{"formula": "clean Ru(0001) compared with amorphous HfO₂ with an OH density of 6.7 nm⁻²", "case": "initial uptake of HfCl4 after the inhibitor butanal (100 Pa; a full layer wherever it stays), at 10 Pa precursor", "xc": "transition-state theory on r²SCAN+rVV10 (no better than guessing on published processes)", "remark": "this method missed its lab check on sticking probabilities; first steps on ideal surfaces, not a film's selectivity; one patch of a glass that a learned potential made; this approach missed its lab check on selectivity; uptake on HfO2 is rough; uptake on Ru(0001) is rough", "log10 of the uptake selectivity for Ru(0001) over HfO₂ (ratio of rates) at 150 °C": -2.6, "log10 of the uptake selectivity for Ru(0001) over HfO₂ (ratio of rates) at 250 °C": -3.0, "log10 of the uptake selectivity for Ru(0001) over HfO₂ (ratio of rates) at 350 °C": -3.2}